crystal & space group & case & theory & remark & result \\
\hline
cubic copper & Fm$\bar{3}$m, no. 225 & hafnium diffusion via vacancies, on Cu's site, paired with a vacancy of Cu & r²SCAN & - & QTAIM charge of Hf in the ground-state configuration 1.61 e; magnetic moment of Hf in the lowest-energy state 0.0 μB; ground-state relaxation volume 5.8 Å3; d$_{min}$(Hf-Cu) in the lowest-energy configuration 2.56 Å \\
clean C54-TiSi$_2$(001) & - & surface Ti atom (bonded to H and 8 Si, and to C and Ga of the adsorbate; 0.1 Å above the adsorbate-free surface's top heavy atom) beside intact adsorbed GaMe3, coverage 0.64 per nm² & PBEsol ΔSCF on r²SCAN+rVV10 geometries & its lab check passed, but had no case like this; the thin slab distorts; the surface is metastable, as it has a lower form; at best metastable, as a reacted form is lower & Ti 2p3/2 relative binding energy (substrate line set to zero) 0.62 eV \\
thermal Ir ALD process (precursor: Ir(C2H4)2(C5H5), reactant: N$_2$H$_4$, substrate: Ir(111)) & - & doses: 10 Pa for 2 s then 100 Pa for 10 s, with 5 s purges & a mean-field microkinetic model on r²SCAN+rVV10//rev-vdW-DF2 (worse than guessing on published processes) & this model missed its lab check; the model has no sink for the precursor's carbon, so any that stays limits growth; self-limited growth & net Ir atom uptake per ALD cycle at 300 °C 0.33 atoms/nm²; net Ir atom uptake per ALD cycle at 400 °C 2.1 atoms/nm² \\
low-density amorphous InGaZnO$_4$ (4.75 g/cm³) & - & O atom (bonded to 2 In and 1 Zn; 3.93 Å from the defect) at an O vacancy holding one H (charge -1; as H on metal; the missing O was bonded to 2 In, 1 Ga and 1 Zn; nearest metals Ga at 1.7 Å, Zn at 2.6 Å, In at 2.6 Å, In at 3.0 Å and Zn at 3.4 Å) & r²SCAN & such values missed their lab check; a learned potential made the glass; it may ionize in a larger cell; metals trap two of the electrons, and in HSE06 such forms are almost never as stable as charge +1; includes a lasting rearrangement of the glass & electric quadrupole coupling constant C_Q of the O-17 nucleus 4.58 MHz; electric field gradient asymmetry parameter 0.87 \\